Simulation summary

| formula | space group | case | functional | result |
|---|---|---|---|---|
| Mo2S3Te | P1 | - | PBE+D3(BJ) | lattice constant a 3.231 Å; lattice constant b 5.560 Å; lattice constant c 13.05 Å |
| ordered Cd<sub>0.6</sub>Zn<sub>0.4</sub>S<sub>0.6</sub>Se<sub>0.4</sub> | Cm | - | PBEsol | lattice constant a 13.36 Å; lattice constant b 4.045 Å; lattice constant c 9.985 Å |
| TiSi2O6 | C2 | P substituting for O (site 3 of 3), 1 in 24 | PBE | lattice constant a 9.549 Å; lattice constant b 5.098 Å; lattice constant c 5.836 Å; mean distance from the doped site to its 2 nearest neighbours 2.313 Å; change in volume per atom 2.952 % |
| ZrTaMo | Cmmm | - | PBE | lattice constant a 4.946 Å; lattice constant b 13.85 Å; lattice constant c 3.297 Å; density 10.82 g/cm³; mean distance to the nearest neighbour 2.720 Å; shortest distance between two atoms 2.653 Å |
| ordered Hf<sub>0.25</sub>Zr<sub>0.25</sub>Ti<sub>0.5</sub>O<sub>2</sub> | Pmm2 | vanadium-on-Ti substitution (site 1 of 2), substitution level 1/4 | PBE | lattice constant a 3.880 Å; lattice constant b 3.935 Å; lattice constant c 10.21 Å; mean distance from the doped site to its 6 nearest neighbours 1.963 Å; change in volume per atom -0.530 % |
| Hf<sub>2</sub>TaNb<sub>2</sub>C<sub>5</sub> | C2/m | - | r2SCAN | lattice constant a 10.64 Å; lattice constant b 3.202 Å; lattice constant c 7.858 Å; density 11.17 g/cm³; mean distance to the nearest neighbour 2.252 Å; β of the conventional cell 119.5 ° |
| ZrOsP | P31m | Se substituting for P (next to 6 Os and 3 Zr), 1 in 9 | r2SCAN | lattice constant a 6.417 Å; lattice constant c 3.924 Å; mean distance from the doped site to its 9 nearest neighbours 2.636 Å; change in volume per atom 1.214 % |
| Sn2S2SeTe | P1 | P substituting for S (site 4 of 4), 1 in 8 | r²SCAN+D3(BJ) | lattice constant a 3.831 Å; lattice constant b 6.774 Å; lattice constant c 12.54 Å; mean distance from the doped site to its 3 nearest neighbours 2.599 Å; change in volume per atom -0.803 % |